Computed values

At the r²SCAN+rVV10 level, Ge(100)-(2×1), with one Cl on each dimer atom, after adsorbing 6.3 O per nm² (1.28 nm² cell) (remark: a rebuilt layer, which a real surface needn't reach; from a provisional projection) shows an average ICOHP(O–Ge) (added O bound to 2 Ge, one or more of which sit over 0.6 Å above it) of -7.25 eV and a mean O–Ge bond index ICOBI for added O located more than 0.6 Å below the topmost of its 2 bonded Ge of 0.77.